DFT results

- Ge5Si2Sn (R3m, rhombohedral), +1.5% biaxial strain in the (0001) plane: DFT (LDA) calculated electronic band gap 0.00 eV